Calculated properties

## t-ZrO2:Ga (P42/nmc) with 6.25% Ga on the cation sublattice and 1.56% charge-compensating V_O on the O sublattice, clamped to the polar phase's (111) plane at +2% biaxial strain, in its own lowest orientation, one quasi-random Zr30Ga2O63 cell
HSE06 on r2SCAN+rVV10 geometries results
remark: not checked against measurements; the tetragonal cell is distorted, and is tetragonal only on average
theoretical band gap (counting any defect levels): 5.46 eV

## an isolated pair of neutral I and Ba atoms, lowest electronic state found, classical scattering by the repulsive part of the potential, by centre-of-mass energy
scalar-relativistic LDA results
remark: not checked against measurements
momentum-transfer cross section (at 100 eV): 6.68 Å²
momentum-transfer cross section (at 300 eV): 4.05 Å²
momentum-transfer cross section (at 1000 eV): 2.18 Å²
momentum-transfer cross section (at 3000 eV): 1.15 Å²

## MoI3 on Si-terminated Mo3Si(110)
rev-vdW-DF2 results
remark: this method missed its lab check on binding energies
harmonic free energy of adsorption at 10 Pa (200 °C): -3.82 eV
harmonic free energy of adsorption at 10 Pa (300 °C): -3.52 eV
harmonic free energy of adsorption at 10 Pa (400 °C): -3.23 eV

## conversion of HF and SiF3(NH2) to SiF4 and NH3 in an aqueous medium, undissociated molecules at 1 mol/L in pure water, no explicit solvent
ωB97M-V/C-PCM//B3LYP-D4 results
remark: checked against only a few measurements
Gibbs energy of reaction at 25 °C: -46.8 kJ/mol

## Ta (space group No. 229), in biaxial tension in (110), equal strains in the plane, free along its normal
r2SCAN results
remark: past the first instability in r2SCAN
strain normal to the plane (at 8% biaxial strain): -9.1 %
strain normal to the plane (at 10% biaxial strain): -11.2 %
strain normal to the plane (at 12% biaxial strain): -13.5 %
strain normal to the plane (at 14% biaxial strain): -16.1 %

## an isolated pair of neutral Ne and Cu atoms, lowest electronic state found, relative to the separate atoms
scalar-relativistic CCSD(T) results
remark: not checked against measurements; less sure, as one determinant describes the pair poorly
interaction energy (1.4 Å apart): 6.128 eV

## Mo(CO)(a) → Mo(a) + CO(a) on the (112) face of tetragonal MoSi2 terminated by Si
rev-vdW-DF2 results
Mo-C distance in the transition state (breaking bond): 2.63 Å
magnitude of the transition state's imaginary frequency (rigid slab): 28 cm-1
net Bader charge on the adsorbate in the transition state: -0.43 e
zero-point correction to the forward barrier: -0.02 eV

## CH3C(O)CCHC(CCH)CH(C)CH2* dissociation into CH2CH(C)C(CCH)CHC* and CH3CO* on Ru(10-15)
rev-vdW-DF2 results
remark: this method missed its lab check
activation barrier from the adsorbed reactant: 0.65 eV

## gas-phase reaction HfMeCl3 → HfCl3 + Me
PBE0-D3(BJ) results
remark: not checked against measurements
bond dissociation enthalpy at 298 K: 317.9 kJ/mol
reaction entropy at 298 K and 1 bar: 149 J/(mol K)

## the aqueous half-reaction [MoOF2(OH)2]⁻ + H2O + H⁺ + e⁻ ⇌ [MoF2(OH)3(H2O)]⁻
ωB97M-V/SMD//B3LYP-D4 with no outer waters results
remark: this method missed its lab check; the method's mean absolute error on like measurements is 0.49 V
standard reduction potential vs SHE: -0.47 V

## HF-modified hydroxylated α-cristobalite SiO2(101), starting from 4.9 single silanols per nm² and adsorbing 0.6 HF per nm², 1.63 nm² cell
r2SCAN+rVV10 results
mean Bader charge before the modification (lifted surface O bonded to 1 H of the added atoms): -1.46 e
mean Bader charge after the modification (lifted surface O bonded to 1 H of the added atoms): -1.19 e

## unsupported (111) nanosheet comprising 5 cationic layers of orthorhombic Pca21-Hf0.5Zr0.5O2, polar axis c, Hf and Zr in alternate planes, with 4 × (O replaced by 2 F) on each face per 45 Å² cell
r2SCAN+rVV10 results
remark: not checked against measurements; the k-mesh can miss a band edge
electron affinity (from the bulk band edge, polarization's positive face): 4.11 eV
electron affinity (from the bulk band edge, polarization's negative face): 4.80 eV

## amorphous In2O3 (a-In2O3), O atom (of a hydroxyl; neighbours In at 2.17 Å (which has 5 O), In at 2.19 Å (5 O), In at 2.61 Å (6 O); H at 0.971 Å; 0.97 Å from the defect) at an O vacancy holding two H (charge +2; as one H on metal and a hydroxyl; the missing O was bonded to 4 In; nearest metals In at 1.9 Å, In at 2.2 Å, In at 2.3 Å, In at 2.5 Å and In at 3.7 Å)
r2SCAN results
remark: not checked against measurements; a learned potential made the glass; without the cell's charged background, about 0.2 eV higher per unit of positive charge; with the core hole its sign may differ
initial-state O 1s binding-energy shift (relative to its element's mean in the defect-free film): 1.59 eV
initial-state O 1s binding-energy shift (relative to the same atom without the defect): 1.85 eV

## amorphous multicomponent oxide with In, Ga and Zn cations in a mole ratio of 2:3:1, O atom (bonded to 1 In, 1 Ga and 1 Zn; to 1 In, 2 Ga and 1 Zn without the defect; 1.95 Å from the defect) at an O vacancy (charge +2; the missing O was bonded to 2 Ga and 1 Zn; nearest metals Zn at 1.6 Å, Ga at 2.4 Å, Ga at 2.7 Å, Zn at 3.5 Å and Ga at 3.5 Å)
r2SCAN results
remark: such values missed their lab check; a learned potential made the glass
quadrupole coupling C_Q of ¹⁷O: 4.40 MHz
field-gradient asymmetry η: 0.57

## reaction Ti(CH3)(Cp)* → Ti(Cp)* + CH3* on Si-terminated C49-TiSi2(021) (axes a < c < b)
RPBE//rev-vdW-DF2 results
activation barrier from the adsorbed reactant: 0.25 eV

## amorphous Ga2O3 (a-Ga2O3), Ga atom (bonded to 5 O; 3.70 Å from the defect) at an O vacancy holding one H (charge +1; as H on metal; the missing O was bonded to 3 Ga; nearest metals Ga at 1.7 Å, Ga at 2.0 Å, Ga at 2.0 Å, Ga at 2.9 Å and Ga at 3.1 Å)
r2SCAN results
remark: not checked against measurements; a learned potential made the glass; without the cell's charged background, about 0.2 eV higher per unit of positive charge; with the core hole its sign may differ
initial-state Ga 1s binding-energy shift (relative to its element's mean in the defect-free film): 0.14 eV
initial-state Ga 1s binding-energy shift (relative to the same atom without the defect): 0.01 eV

## sixth intermediate in the aqueous cleavage of the Si-N bond of Si(NH2)F2-NH2 (a cluster model of silicon nitride) by F⁻, 3 further explicit waters, etchant at 1 mol/L, associative path; at this point: adduct
ωB97M-V/SMD//B3LYP-D4 results
Si-N Wiberg bond order (bond to the leaving group): 0.43
intrinsic atomic orbital charge on the central Si: 1.89 e
intrinsic atomic orbital charge on the leaving N: -0.75 e
Si-O Wiberg bond order (new bond): 0.76

## monoclinic HfO2 (space group No. 14), substitutional phosphorus impurity at the oxygen site, charge +1, on the O site with 3 Hf at 2.04 to 2.14 Å, atom: P with 1 O at 1.78 Å and 3 Hf at 2.48 to 2.56 Å, part of the defect
PBEsol ΔSCF on r2SCAN geometries results
remark: such values missed their lab check, which had only other elements
core-level P 2p binding-energy shift (relative to P on Hf's site at charge +1): -5.18 eV

## ion-pair process e⁻ + SnCl3(NH2) → [SnCl3]⁻ + [NH2]⁺ + e⁻ (gas phase)
CCSD(T)//ωB97X-D3(BJ) results
remark: not checked against measurements
thermochemical threshold energy at 0 K: 10.10 eV

## the reaction AlH(MeCp)* → AlH* + (MeCp)* on Al/Sc-terminated Al3Sc(111)
harmonic transition-state theory on rev-vdW-DF2 results
remark: this method missed its lab check on barriers
log10 of the forward rate constant in s⁻¹ (200 °C): 6.9
log10 of the forward rate constant in s⁻¹ (300 °C): 8.0
log10 of the forward rate constant in s⁻¹ (400 °C): 8.8
log10 of the backward rate constant in s⁻¹ (300 °C, per site at unit coverages): 5.2

## a Si dangling bond (backed by three Si) near the interface of SiO2 on Si0.75Ge0.25(001) strained to Si, 0.8 Å into the Si0.75Ge0.25 from interface 2, total charge +1, reaction: Si-H → bare Si + H in a nearby bond
HSE06 + transition-state theory with a kT/h prefactor results
remark: one path at one site in one model; the products have a lower arrangement; this method missed its lab check
log10 of the zero-point-corrected reverse rate per second (at 125 °C): 5.5
log10 of the zero-point-corrected reverse rate per second (at 400 °C): 8.8

## gaseous IrH(acac)Cl, acac: acetylacetonate
ωB97X-D3(BJ) results
dipole moment: 6.72 D

## bare W(110) surface versus an amorphous Si3N4 surface with 4.3 NH2 per nm² and 4.3 NH per nm², initial uptake of HfI4 after the inhibitor acetic acid (100 Pa; a layer with a one-molecule gap in each cell wherever it stays), precursor at 10 Pa
transition-state theory on optB88-vdW//r2SCAN+rVV10 (no better than guessing on published processes) results
remark: r2SCAN+rVV10 missed its lab check on sticking probabilities; first steps on ideal surfaces, not a film's selectivity; one patch of a glass that a learned potential made; the limits are for a further step that takes 1 s or no time; the slab has a lower form; this approach missed its lab check on selectivity; uptake on Si3N4 is rough; uptake on W(110) is rough
lower limit of log10 of the uptake rate on W(110) over that on Si3N4 (150 °C): -30.3
lower limit of log10 of the uptake rate on W(110) over that on Si3N4 (250 °C): -27.9
lower limit of log10 of the uptake rate on W(110) over that on Si3N4 (350 °C): -22.4
upper limit of log10 of the uptake rate on W(110) over that on Si3N4 (150 °C): -18.9
upper limit of log10 of the uptake rate on W(110) over that on Si3N4 (250 °C): -12.7
upper limit of log10 of the uptake rate on W(110) over that on Si3N4 (350 °C): -10.7

## barium-doped ZrO2, monoclinic P21/c polymorph, 3.12% cation-site substitution, 1.56% of O sites vacant as compensation, clamped to the polar phase's (001) plane at +2% biaxial strain, in its own lowest orientation, one quasi-random Zr31BaO63 cell
PBEsol results
remark: not checked against measurements
shortest edge of the pseudocubic cell: 5.154 Å
middle edge of the pseudocubic cell: 5.161 Å
longest edge of the pseudocubic cell: 5.382 Å

## H-terminated Ge(111) (one H per surface Ge atom), etch step (*Ge)3GeF + HF(g) + HF(g) → (*Ge)2GeF2 + *GeH + HF(g) (HF breaking the Ge-Ge back bond, with a second HF as the proton's relay), 1.25 nm² cell
HSE06-D3(BJ)//r2SCAN+rVV10 results
remark: its k-points omit Γ, so the gap may be too wide
lowest unoccupied level of the slab (after the step, with any gaseous product gone, relative to vacuum): -3.50 eV

## gaseous C2F⁺, triplet, cation of: fluoroethynyl radical
ωB97X-D3(BJ) results
zero-point energy: 0.193 eV

## bare, unpassivated (100) TiN, C atom (bonded to 3 H and C; one of 3 alike) of intact adsorbed AlEt3, coverage 0.86 per nm²
r2SCAN ΔSCF on r2SCAN+rVV10 geometries results
remark: its lab check passed, but had no case like this; the hole is probably overscreened in this small cell
core-level C 1s binding energy (from the Fermi level, calibrated to one measured line): 285.70 eV

## Mo–Br bond scission of MoBr* to Mo* + Br* over Mo(321)
harmonic transition-state theory on RPBE//rev-vdW-DF2 results
remark: no saddle, as the path falls straight to the products
log10 of the forward rate constant in s⁻¹ (200 °C): 11.2
log10 of the forward rate constant in s⁻¹ (300 °C): 11.4
log10 of the forward rate constant in s⁻¹ (400 °C): 11.6
log10 of the backward rate constant in s⁻¹ (300 °C, per site at unit coverages): 10.8

## amorphous multicomponent oxide with In, Ga and Zn cations in a mole ratio of 1:1:4, Zn atom (neighbours O at 1.87, 2.03 and 2.24 Å; H at 1.60 Å; nearest metal Ga at 2.69 Å; 1.6 Å from the defect) at interstitial H (charge -1; as H on metal; nearest metals Zn at 1.6 Å, Zn at 1.7 Å, Zn at 2.9 Å, Ga at 3.2 Å and In at 3.5 Å)
r2SCAN results
remark: not checked against measurements; a learned potential made the glass; usually not the lowest form at this charge; includes a lasting rearrangement of the glass; without the cell's charged background, about 0.2 eV higher per unit of positive charge; with the core hole its sign may differ
initial-state Zn 1s binding-energy shift (relative to its element's mean in the defect-free film): 0.67 eV
initial-state Zn 1s binding-energy shift (relative to the same atom without the defect): 0.86 eV

## B2 CdAg, r2SCAN structure
r2SCAN + SOC + Boltzmann transport with a constant mean free path results
remark: the same calculation in r2SCAN missed its lab check; the lattice has imaginary phonons at 295 K in one or more functionals; the mean Hall coefficient's sign depends on the scattering that is assumed
ordinary weak-field Hall coefficient at 295 K (negative if electron-like): 0.525 ×10⁻¹⁰ m³/C

## amorphous ternary oxide containing gallium and zinc in a mole ratio of 1 to 1, O atom (neighbours Ga at 1.83 Å (which has 2 O), Ga at 1.86 Å (4 O), Ga at 1.93 Å (5 O); 2.95 Å from the defect) at an O vacancy holding one H (charge 0; as H on metal; the missing O was bonded to 2 Ga and 1 Zn; nearest metals Ga at 1.6 Å, Ga at 1.9 Å, Zn at 2.5 Å, Zn at 3.0 Å and Zn at 3.3 Å)
r2SCAN results
remark: a learned potential made the glass; this form is never the stable one in HSE06
net s spin on the atom (in its PAW sphere): 0.005 electrons
net p spin on the atom (in its PAW sphere): 0.064 electrons

## ZnSe, complex formed by a substitutional nitrogen impurity at the selenium site and hydrogen in an interstitial position, charge 0, C3v symmetry
RPBE at r2SCAN's lattice results
bond length H-N (at the defect, 64-site cell, one k-point): 1.029 Å